AcAl2Ge2 (#139) was studied in r2SCAN meta-GGA, where its net spin moment equals 0.00 μB per atom.
K3NCl6 (#12) (start: HSE06) was studied in derived from G0W0@HSE06, where its ΔEg (G₀W₀ − HSE06) equals 2.07 eV.
Within DFT (PBE), NbB3C3 (#223) is found to have a net spin moment of 0.00 μB per atom.
Li4HfO3F2 (#71) was studied in r2SCAN meta-GGA, where its mass per unit volume equals 5.24 g/cm^3, its signed distance to the hull of all other phases (positive above) equals 21 meV/atom and its cohesive energy Ec equals 5.35 eV/atom.